Computed values

Compound; System; Method; Remark; Result
gaseous TiF3(NCMe); name: (acetonitrile)trifluorotitanium; ωB97M-V//ωB97X-D3(BJ); "not checked against measurements; a ground state's spin is unsure; spin-contaminated"; adiabatic electron affinity 0.84 eV
gaseous SiHCl2Br; name: bromodichlorosilane; r²SCAN-D4//ωB97X-D3(BJ); not checked against measurements; "adiabatic electron affinity 0.85 eV; anion vertical detachment energy 2.74 eV"
gaseous Ni(CO)2(SMe2); name: dicarbonyl(dimethyl sulfide)nickel; ωB97M-V//ωB97X-D3(BJ); "not checked against measurements; the double hybrid and the other functionals disagree; more diffuse functions might bind the anion more"; "adiabatic electron affinity 0.06 eV; anion vertical detachment energy 0.19 eV"
gaseous FeCl2(CO)3; name: tricarbonyldichloroiron; B2GP-PLYP-D3(BJ)//ωB97X-D3(BJ); "not checked against measurements; a ground state's spin is unsure; spin-contaminated"; adiabatic electron affinity 2.76 eV
gaseous Mg(tBu); name: (tert-butyl)magnesium; ωB97M-V//ωB97X-D3(BJ); not checked against measurements; adiabatic electron affinity 0.99 eV
gaseous InH3(NMe3); name: trihydrido(trimethylamine)indium; r²SCAN-D4//ωB97X-D3(BJ); "not checked against measurements; the ion is at best metastable; a dipole-bound anion wouldn't show in this basis"; adiabatic electron affinity (the anion is in loosely held pieces) -0.11 eV
gaseous Se(SiH3)2; name: bis(silyl)selenium; CCSD(T)//ωB97X-D3(BJ); "not checked against measurements; the ion is at best metastable"; "adiabatic electron affinity -0.02 eV; anion vertical detachment energy 1.77 eV"
gaseous Ge(NMe2); name: (dimethylamido)germanium; CCSD(T)//ωB97X-D3(BJ); "not checked against measurements; a ground state's spin is unsure"; "adiabatic electron affinity 0.32 eV; anion vertical detachment energy 0.60 eV"
gaseous GeCl2(OCH2CF3); name: dichloro(2,2,2-trifluoroethoxo)germanium; ωB97M-V//ωB97X-D3(BJ); not checked against measurements; adiabatic electron affinity 3.96 eV
gaseous COS; name: carbonyl sulfide; ωB97M-V//ωB97X-D3(BJ); "not checked against measurements; the ion is at best metastable"; "adiabatic electron affinity -0.03 eV; anion vertical detachment energy 1.45 eV"
gaseous GeMe2(NHtBu); name: (tert-butylamido)dimethylgermanium; ωB97M-V//ωB97X-D3(BJ); not checked against measurements; adiabatic electron affinity 1.35 eV
gaseous HfCp2(OH); name: bis(cyclopentadienyl)(hydroxo)hafnium; B2GP-PLYP-D3(BJ)//ωB97X-D3(BJ); "not checked against measurements; more diffuse functions might bind the anion more; the ion is at best metastable"; "adiabatic electron affinity 0.08 eV; anion vertical detachment energy 0.19 eV"
gaseous BH(SiH3); name: hydrido(silyl)boron; ωB97M-V//ωB97X-D3(BJ); not checked against measurements; adiabatic electron affinity 1.02 eV
gaseous TeO; name: tellurium monoxide; CCSD(T)//ωB97X-D3(BJ); -; adiabatic electron affinity 1.69 eV
gaseous CH3CHSSCH2CH3; -; ωB97M-V//ωB97X-D3(BJ); not checked against measurements; adiabatic electron affinity 1.48 eV
gaseous YH(OMe); name: hydrido(methoxo)yttrium; ωB97M-V//ωB97X-D3(BJ); not checked against measurements; adiabatic electron affinity 0.78 eV